| formula | space group | system | method | calculated band gap [eV] |
|---|---|---|---|---|
| PtTaAs₂Br₂ | #6 | [010] axis strained uniaxially by -0.5% | PBE+D3(BJ) | 0.0 |
| hexagonal Na₂CO₃ | - | biaxially strained by +1.5% in the (0001) plane | HSE06@PBE | 5.0 |